[HSE06-D3(BJ) on r²SCAN+rVV10 geometries] one Br atom on substrate-free graphene with a hexagonal six-vacancy cluster and O_C substitutions at its 6 rim sites, at its landing spot on the sheet: total m_spin = 1 Bohr magnetons
[r²SCAN] SiC in P63mc, 4H polytype, in tension along [10-11], other stresses relaxed: minimum phonon frequency over q-points commensurate with a small supercell at a tensile strain of 17.5% (excluding acoustic modes at Γ, imaginary given as negative) = 4.50 THz
[r²SCAN] Mo3Al in Pm-3n, one F atom captured by the Mo monovacancy, F coordination: 1 Al + 2 Mo: d_min(F-Al) = 1.87 angstrom, d_min(F-Mo) = 2.18 angstrom, distance from F to the nearest ideal Mo lattice site (vacant) = 1.13 angstrom
[LAK on r²SCAN geometries] InGaZnO4 (amorphous), In atom (bonded to 6 O; 3.41 Å from the defect) at an O vacancy holding one H (charge +1; as H on metal; the missing O was bonded to 1 In and 3 Ga; nearest metals Ga at 2.0 Å, Ga at 2.3 Å, Ga at 2.4 Å, In at 2.5 Å and Ga at 3.7 Å) (remark: such values missed their lab check, which had only other elements; a learned potential made the glass; the sign means little, as η is near 1): C_Q(¹¹⁵In) = 173 MHz
[r²SCAN ΔSCF on r²SCAN+rVV10 geometries] a-Si3N4 with 4.3 NH2/nm² and 4.3 NH/nm², C atom (in C5HF6O2, which has no bond to the surface; bonded to 3 F and C; one of 2 alike) of reacted hexafluoroacetylacetone (enol) (split into C5HF6O2 (with no bond to the surface) and H (on N)), adsorption density 0.86 nm⁻² (remark: its lab check passed, but had no case like this; one small patch, and a learned potential made the glass; the surface is metastable, as it has a lower form; other products may be lower): C 1s core-electron binding energy (CEBE) from the adsorbate-free substrate's vacuum level on a scale anchored to one measured line = 296.09 eV
[harmonic transition-state theory on optB88-vdW//rev-vdW-DF2] dissociation of adsorbed CH2CHCHCH2 into adsorbed CH2CHCCH2 and H on Mo(110) (remark: the same calculation in rev-vdW-DF2 missed its lab check on barriers): log10 of the rate constant of the forward reaction in s⁻¹ at 200 °C = 10.3, log10 of the rate constant of the forward reaction in s⁻¹ at 300 °C = 10.8, log10 of the rate constant of the forward reaction in s⁻¹ at 400 °C = 11.2, log10 of the reverse reaction rate per site in s⁻¹ at unit coverages and 300 °C = 5.2, base-10 logarithm of the reactive sticking coefficient at 300 °C = 0.0
[CCSD(T)//ωB97X-D3(BJ)] electron-induced dipolar dissociation of gaseous LaF3 into F⁻ and LaF2⁺ (remark: not checked against measurements): 0 K thermochemical threshold energy = 8.95 eV
[HSE06 ΔSCF on r²SCAN+rVV10 geometries] clean α-Al2O3(0001), C atom (in C2H6N; bonded to 3 H and N; one of 2 alike) of reacted SiMe2(NMe2)2 (split into C4H12NSi (on Al and O) and C2H6N (on Al)), adsorption density 0.73 nm⁻² (remark: not checked against measurements; other products may be lower): C 1s binding energy shift relative to C bonded to 3 H and one N in gas-phase SiMe2(NMe2)2 = -1.14 eV
[one-shot HSE06 on r²SCAN+rVV10 orbitals and geometries] freestanding (001)-oriented antipolar Pbca HfO2 thin film with a thickness of 6 cation layers, +3% biaxially strained bare slab, indexed to a 10.0 × 5.2 × 5.0 Å cell (remark: this method missed its lab check; the k-mesh can miss a band edge): E_vac − E_VBM(bulk) averaged over both surfaces = 9.10 eV
[PBEsol + harmonic transition-state theory on rescaled r²SCAN geometries and vibrations] PtAl2 in Fm-3m, Cl migration by the interstitial mechanism (remark: not checked against measurements; a lower, broken-up form of the interstitial isn't counted; an unconverged hop may be higher; the barrier differs much at the rougher settings that chose the path; most of the impurity would be trapped at vacancies, so a measured diffusivity would be lower): log10 of the diffusion coefficient in m²/s at 100 °C = -12.8, log10 of the diffusion coefficient in m²/s at 400 °C = -10.5, log10 of the diffusion coefficient in m²/s at 800 °C = -9.5, diffusion activation energy Q (from the slope of the Arrhenius plot at 400 °C) = 0.37 eV, log₁₀ of the diffusivity prefactor in m²/s at 400 °C = -7.8
[PBEsol + Boltzmann transport with a constant mean free path] La3Al in Pm-3m, relaxed using the r2SCAN functional (remark: the same calculation in r2SCAN missed its lab check; the lattice has imaginary phonons at 295 K in one or more functionals): 295 K Hall concentration (unsigned, from the mean Hall coefficient) = 8.65 ×10²² cm⁻³, Hall mobility at 295 K divided by the mean free path in nm = 0.618 cm²/Vs
[ωB97M-V/SMD//B3LYP-D4] aqueous oxidation of the Si-Si bond of SiH3-SiH3 (a cluster model of silicon) by H2O2 with HCl, extra explicit H2O: 3, etchant: 1 M and preassociated, oxidation: single-step (remark: this method missed its lab check): G(reactant complex) − G(separated reactants) at 25 °C = 33.7 kJ mol⁻¹, Gibbs energy of the transition state relative to the separated reactants (2 Si-O bonds form, Si-Si breaks, O-O breaks and H transfer, 25 °C) = 141.4 kJ/mol, Gibbs free energy of the product complex relative to the separated reactants at 25 °C = -479.3 kJ mol⁻¹
[r²SCAN] ScCu2 in I4/mmm, r2SCAN structure: Sharvin conductance per unit area through the (001) plane = 0.470 ×10¹⁵ S/m², Sharvin conductance per unit area through the (100) plane = 0.533 ×10¹⁵ S/m², Sharvin conductance per unit area through the (110) plane = 0.573 ×10¹⁵ S/m², Sharvin conductance per unit area through the (101) plane = 0.538 ×10¹⁵ S/m², Sharvin conductance per unit area through the (111) plane = 0.567 ×10¹⁵ S/m²
[r²SCAN-D4//ωB97X-D3(BJ)] the gas-phase dissociative ionization e⁻ + FeBr2(CO) → FeBr(CO)⁺ + Br + 2 e⁻ (remark: not checked against measurements): 0 K thermochemical threshold energy = 11.32 eV
[ωB97X-D3(BJ)] the reactant complex of the gas-phase ligand exchange RhCl(PF3)2 + AlH(CH3)2 → RhH(PF3)2 + Al(CH3)2Cl, singlet: relative entropy at 298 K and 1 bar (vs. separated reactants) = -192.5 J/(mol K), r(Rh–Al) for the extra bond linking the two reactants = 2.60 angstrom, Rh-Al Mayer bond order (extra bond between the reactants) = 0.33, r(Rh–C) for the extra bond linking the two reactants = 2.20 angstrom, Rh-C Mayer bond order (extra bond between the reactants) = 0.58, net Hirshfeld charge on the first reactant moiety = 0.08 e
[ωB97M-V/SMD//B3LYP-D4] reaction Si(OH)3-OAl(OH)2(H2O) + HF + H3O⁺ (aqueous Si–O cleavage, Al silicate cluster model), with 3 extra water molecules treated explicitly, 1 mol L⁻¹ preassembled etchant, via an associative pathway (remark: this method missed its lab check; the metal has fewer neighbors than in many solids, so may react far more easily than its film; the metal may hold too few waters; forms with a further bridge, which can be much lower, were left out): free energy of activation ΔG_act (25 °C, max. rise from reactants or any prior minimum) = 61.6 kJ mol⁻¹, decadic logarithm of the Eyring–Polanyi rate per bond in s⁻¹ at 25 °C with the pre-formed etchant complex at 1 mol dm⁻³ = 2.0
[harmonic transition-state theory on rev-vdW-DF2] reaction Ru(C2H5)Cp(CO)2* + O* → Ru(C2H5)(CO)2* + cyclo[CH(O)CHCHCHCH]* on Ru(10-15) (remark: this method missed its lab check on barriers; the saddle is only one stage's, and another may be higher; DFT didn't follow the whole path; the saddle is mainly another motion than the bond's breaking): log10 of the forward rate constant in s⁻¹ at 200 °C, per site at unit coverages = -6.7, log10 of the forward rate constant in s⁻¹ at 300 °C, per site at unit coverages = -3.3, log10 of the forward rate constant in s⁻¹ at 400 °C, per site at unit coverages = -0.9, log10 of the reverse reaction rate per site in s⁻¹ at unit coverages and 300 °C = -8.2
[r²SCAN] amorphous InGaZnO_x (In/Ga/Zn molar ratio 2/3/1), O atom (bonded to 2 In and 1 Zn; to 1 In, 1 Ga and 1 Zn without the defect; 2.45 Å from the defect) at an O vacancy holding two H (charge 0; as two H on metals; the missing O was bonded to 2 In, 1 Ga and 1 Zn; nearest metals In at 1.8 Å, Ga at 2.1 Å, Zn at 2.4 Å, In at 2.4 Å and In at 3.4 Å) (remark: such values missed their lab check; a learned potential made the glass): ¹⁷O quadrupole coupling C_Q (eQV_zz/h) = 4.54 MHz, electric field gradient asymmetry parameter = 0.05
[r²SCAN+rVV10] amorphous SiOCN with 11% H (modelled as Si40O40N18C10H14), reaction Si-N + HCl → Si-Cl + H-N of one molecule with one Si-N bond, at one 1.72 Å bond picked for a low transition state, with the attacked Si bonded to 1 O and 3 N, and the leaving N to 1 H and 2 Si at angles of 116° and 116° to the bond, before the molecule comes (remark: the glass is a bond-switching model): Bader charge on the attacked Si atom = 3.14 e, Bader charge on the leaving N atom = -2.00 e
[transition-state theory with Eckart tunneling on PW6B95-D3(BJ)//ωB97X-D3(BJ)] gas-phase reaction Ni(CH2CHCH2)2 + HCOOH → Ni(CH2CHCH2)(HCOO) + CH3CHCH2 (remark: the same calculation in ωB97M-V missed its lab check on rates): log10 of the high-pressure-limit rate constant (cm³ molecule⁻¹ s⁻¹) at 100 °C = -20.3, log10 of the high-pressure-limit rate constant (cm³ molecule⁻¹ s⁻¹) at 200 °C = -19.2, log10 of the high-pressure-limit rate constant (cm³ molecule⁻¹ s⁻¹) at 300 °C = -18.4, log10 of the high-pressure-limit rate constant (cm³ molecule⁻¹ s⁻¹) at 400 °C = -17.8
[rev-vdW-DF2] N adsorbed on Al-terminated Al3Ta(110), most favorable site, 1.4 N atoms nm⁻² (remark: this method missed its lab check on pure metals): reaction energy ΔE of NH3(g) → N(ads) + 3/2 H2(g) (ΔE < 0 exothermic) = -0.03 eV
[RPBE//rev-vdW-DF2] the reaction CO2* → CO* + O* on Al/Sc-terminated Al3Sc(111): barrier height from the adsorbed reactant to the transition state = 0.06 eV, transition-state level on the energy profile, with the gas-phase reactant as zero = -0.13 eV
[r²SCAN on r²SCAN+rVV10 geometries] amorphous phase of ZrO2, one Kr atom, lowest-energy site in one cell, centered 2.26 Å from the nearest atom of the pristine glass, shortest contact Kr–O 2.53 Å (remark: not checked against measurements; a learned potential made the glass; bonds of the glass change): E_sol (vs. free gas, < 0 if bound) = 2.37 eV
[r²SCAN] amorphous gallium zinc oxide with an atomic Ga:Zn ratio of 2:1, O atom (bonded to 2 Ga and 1 Zn; 3.55 Å from the defect) at an O vacancy (charge +2; the missing O was bonded to 3 Ga; nearest metals Ga at 2.0 Å, Ga at 2.2 Å, Ga at 2.4 Å, Zn at 3.1 Å and Ga at 3.1 Å) (remark: such values missed their lab check; a learned potential made the glass): ¹⁷O quadrupole coupling C_Q (eQV_zz/h) = 6.03 MHz, electric field gradient asymmetry parameter = 0.68